crystal; space group; system; theory; remark; result
silicon (001) (clean, 2x1 reconstruction); -; "band of the bend of SiH bonded to C and two Si (mixed with the antisymmetric Si-C stretch of C bonded to four Si; skeletal bend at C bonded to four Si; the lower in wavenumber of 2 such; one mode per cell) at the reacting site after the step SiH2Cl2(g) → SiHCl2* + H* (at the two atoms of one dimer (bare Si and bare C)), slab model with a cell area of 2.4 nm²"; r2SCAN+rVV10; "not checked against measurements; the product may have lower forms; less sure, as it couples to atoms that were held"; IIR per cell (E ⊥ surface) 0.0 km/mol
aqueous-phase hydrolysis of the Si-O linkage by H3O⁺ in the Si(OSiH3)F2-OSiH3 cluster representing SiO2; -; no further explicit solvent waters, etchant at 1 M, associative pathway; ωB97M-V/C-PCM//B3LYP-D4; "this method missed its lab check; the change with temperature is unreliable; with so few waters the barrier may be far off"; "common logarithm of the transition-state theory (TST) rate per bond per second in 1 molar etchant at 80 °C -1.0; common logarithm of the transition-state theory (TST) rate per bond per second in 1 molar etchant at 160 °C 0.4"
amorphous multicomponent oxide with In, Ga and Zn cations in a mole ratio of 5:1:6; -; "H atom (neighbours Zn at 1.58 Å (which has 3 O), In at 2.00 Å (4 O); nearest O at 2.45 and 2.76 Å) at an O vacancy holding one H (charge 0; as H on metal; the missing O was bonded to 2 In and 2 Zn; nearest metals In at 1.7 Å, In at 2.1 Å, Zn at 2.5 Å, Zn at 2.7 Å and Zn at 2.9 Å)"; HSE06 on r2SCAN geometries; "not checked against measurements; a learned potential made the glass; it may ionize in a larger cell; this form is never the stable one in HSE06"; "A_iso(¹H) 65.3 MHz; weakest principal hyperfine coupling to the hydrogen-1 nucleus 60.7 MHz; middle eigenvalue of the ¹H hyperfine matrix (ordered by magnitude) 61.1 MHz; ¹H A-tensor principal value (largest by absolute value) 74.2 MHz"
formation of SiF3(OP(O)(OH)2) and Si(OH)(NH2)3 from Si(NH2)3(OSiF3) and H3PO4 in water; -; non-ionized species at 1 mol·L⁻¹ in pure water, solvent not modeled explicitly; r2SCAN-D4/SMD//B3LYP-D4; checked against only a few measurements; reaction free energy at 25 °C 34.4 kJ/mol
2H-MoTe2 (P63/mmc) with Nb on 4.17% of the Mo sites (5.4×10²⁰ cm⁻³); -; bulk layered crystal, periodic array of neutral dopants, at the undoped r2SCAN+rVV10 lattice, no spin-orbit coupling; r2SCAN on r2SCAN+rVV10 geometries; not checked against measurements; "EV(doped) − EV(undoped) with the host cores aligned 0.047 eV; Bloch character retained by the valence band edge 97 %; Nb-projected weight of the valence-band edge 3.1 %; doping-induced conduction band edge shift (aligned at the host cores) 0.025 eV; CBM spectral weight 98 %; Nb contribution to the conduction band minimum 1.0 %"
4H-SiC; -; Sc_Si–F_i, 4H polytype, charge -2, Cs symmetry, local vibrational mode: the 2nd highest of 4, mostly of atoms other than the defect's F; PBEsol at r2SCAN's lattice; -; wave number within the harmonic approximation 1032 cm-1
Al4Sb3As; P-43m; Cd on Al's site, an ordered alloy, with the pure elements as reservoirs; rev-vdW-DF2 with HSE06 band edges; not checked against measurements; "E_form (EF at midgap) 0.84 eV; favoured charge state with the Fermi energy at the middle of the band gap -1 e"
hydroxylated wz-ZnO ((10-10)) with surface densities of 3.0 terminal OH, 3.0 bridging OH and 3.0 H2O per nm²; -; reaction O-H* + Sn(NMe2)4 → O-Sn(NMe2)3* + HNMe2 (first ligand exchange), 1.34 nm² simulation cell; rev-vdW-DF2//r2SCAN+rVV10; not checked against measurements; "E_ads before reaction (negative = bound) -1.02 eV; net reaction energy including product desorption, from separated reactants to separated products -0.82 eV; energy of reaction from isolated reactants to isolated products, at the best site identified -0.98 eV; reaction energy ΔE, separated reactants → adsorbed products (before desorption) -1.13 eV; energy required to desorb the gaseous product 0.31 eV"